Crystal, Space group, System, Functional, Remark, Result
OsSi, Pm-3m, "unsupported 0.76-nm-thick nanosheet with (111) faces, made, 9 atomic layers, Si-terminated on both sides, T = 300 K, transport along [10-1]", RPBE on rescaled r2SCAN geometries, not checked against measurements, ballistic conductance per width 6.51 G₀/nm; ballistic conductance per cross-sectional area 0.654 ×10¹⁵ S/m²; ratio to the bulk's ballistic conductance per area 1.36; ratio to the bulk's conductivity (at the same constant relaxation time) 0.682
non-crystalline HfO2 carrying 6.7 OH per nm² of surface, -, "C atom (in a molecule with no bond to the surface; bonded to 2 H and 2 C; one of 2 alike) of intact adsorbed 3-hexyne, coverage 0.84 × 10¹⁴ cm⁻²", r2SCAN ΔSCF on r2SCAN+rVV10 geometries, "not checked against measurements; one small patch, and a learned potential made the glass", core-level C 1s binding-energy shift (relative to C bonded to 2 H and 2 C in gaseous hexyne) -1.12 eV; initial-state part of the C 1s shift (relative to C bonded to 2 H and 2 C in gaseous hexyne) 0.05 eV; final-state (screening) part of the C 1s shift (relative to C bonded to 2 H and 2 C in gaseous hexyne) -1.17 eV
3C-GaP, -, "Rh_Ga center, N↑ − N↓ equivalent to 2 μB at q = 0 and 3 μB at q = -1, higher-lying local minimum at q = 0", hybrid DFT (HSE06), "such barriers missed their lab check, and real ones can be far lower", Marcus capture barrier (electron capture at charge 0) 1.79 eV; Marcus capture barrier (hole capture at charge -1) 0.74 eV
β-Si3N4(0001) surface with 6.0 NH2 and 6.0 NH groups per nm², -, "N atom (in Cl5H5HfN3Si2; bonded to H, Si and Hf) of the adsorbed product of the step Hf-N-H* + Si2Cl6 → Hf-N-Si(SiCl3)Cl2* + HCl (earlier: HfCl4 binds at N-H and loses Cl as HCl, then NH3 replaces the grafted group's Cl with NH2, releasing HCl (three times); SiCl3 = trichlorosilyl), coverage 0.67 × 10¹⁴ cm⁻²", PBEsol ΔSCF on r2SCAN+rVV10 geometries, "its lab check passed, but had no case like this; the product may have lower forms", "core-level N 1s binding energy (from the vacuum level of the adsorbate-free surface, calibrated to one measured line) 400.31 eV; core-level N 1s binding-energy shift (relative to the substrate's own line) -0.24 eV"